| Formula | Symmetry | Theory | Result |
|---|---|---|---|
| tetragonal CsAgF₃ | I4/mcm | DFT-r2SCAN | root-mean-square displacement of Cs along one axis at 0 K 0.045 Å; root-mean-square displacement of Ag along one axis at 0 K 0.039 Å; root-mean-square displacement of F along one axis at 0 K 0.072 Å |
| cubic Bi₄Ge₃O₁₂ | I-43d | DFT-r2SCAN | root-mean-square displacement of Bi along one axis at 0 K 0.032 Å; root-mean-square displacement of Ge along one axis at 0 K 0.036 Å; root-mean-square displacement of O along one axis at 0 K 0.063 Å |
| 6H-Ba₃Cr₂MoO₉ | - | r2SCAN+U | root-mean-square displacement of Ba along one axis at 0 K 0.035 Å; root-mean-square displacement of Cr along one axis at 0 K 0.036 Å; root-mean-square displacement of Mo along one axis at 0 K 0.029 Å; root-mean-square displacement of O along one axis at 0 K 0.056 Å |
| La15GdO24 | C2 | DFT-r2SCAN | root-mean-square displacement of La along one axis at 0 K 0.032 Å; root-mean-square displacement of Gd along one axis at 0 K 0.031 Å; root-mean-square displacement of O along one axis at 0 K 0.060 Å |
| Ni3Sn-type ZrNi₃ | - | DFT-r2SCAN | root-mean-square displacement of Zr along one axis at 0 K 0.034 Å; root-mean-square displacement of Ni along one axis at 0 K 0.040 Å |
| rhombohedral GeNb₂O₆ | R3m | DFT-r2SCAN | root-mean-square displacement of Ge along one axis at 0 K 0.046 Å; root-mean-square displacement of Nb along one axis at 0 K 0.035 Å; root-mean-square displacement of O along one axis at 0 K 0.060 Å |
| BiAuO3 | Pnma | r2SCAN+rVV10 | root-mean-square displacement of Bi along one axis at 0 K 0.032 Å; root-mean-square displacement of Au along one axis at 0 K 0.030 Å; root-mean-square displacement of O along one axis at 0 K 0.056 Å |
| barite-type CsClO₄ | - | DFT-r2SCAN | root-mean-square displacement of Cs along one axis at 0 K 0.053 Å; root-mean-square displacement of Cl along one axis at 0 K 0.059 Å; root-mean-square displacement of O along one axis at 0 K 0.087 Å |
| monoclinic Ga₂Al₂GeO₈ | C2/m | DFT-r2SCAN | root-mean-square displacement of Ga along one axis at 0 K 0.035 Å; root-mean-square displacement of Al along one axis at 0 K 0.042 Å; root-mean-square displacement of Ge along one axis at 0 K 0.033 Å; root-mean-square displacement of O along one axis at 0 K 0.051 Å |
| monoclinic AlTe | C2/m | r2SCAN+rVV10 | root-mean-square displacement of Al along one axis at 0 K 0.057 Å; root-mean-square displacement of Te along one axis at 0 K 0.043 Å |
| trigonal CsW₃Cl₉ | P-3 | r2SCAN+U+rVV10 | root-mean-square displacement of Cs along one axis at 0 K 0.050 Å; root-mean-square displacement of W along one axis at 0 K 0.034 Å; root-mean-square displacement of Cl along one axis at 0 K 0.057 Å |
| trigonal ZnS | P3m1 | DFT-r2SCAN | root-mean-square displacement of Zn along one axis at 0 K 0.047 Å; root-mean-square displacement of S along one axis at 0 K 0.049 Å |